First-principles data

[DFT (r2SCAN)] CuPt-ordered AlGaAs2 (R3m), 2p core orbital of gallium, reference: gallium, in space group 64: core-level binding energy referenced to the VBM = 1116.51 eV, XPS chemical shift = 0.11 eV, initial-state BE shift = -0.52 eV, final-state screening contribution to the chemical shift = 0.63 eV
[DFT (r2SCAN)] CrCuSrS3 (P2_1/m), absolute temperature 600 K: median MFP of heat-carrying phonons = 17 nm, median phonon group velocity (heat-carrying modes) = 2.8 km s⁻¹, median heat-carrier lifetime = 5.4 ps
[r²SCAN+rVV10] ErTlSe2 (R-3m), absolute temperature 300 K: phonon frequency below which 50% of the heat is carried = 38 cm⁻¹, phonon frequency below which 90% of the heat is carried = 144 cm⁻¹
[DFT (r2SCAN)] Sn7Ir5 (I4mm): λ = 0.39, proportion of the total e-ph coupling strength λ carried by the three lowest-lying branches = 28 %, critical temperature for superconductivity = 0.17 K, anisotropic superconducting transition temperature = 0.26 K, Tc (McMillan) = 0.20 K, Tc (Allen-Dynes) = 0.20 K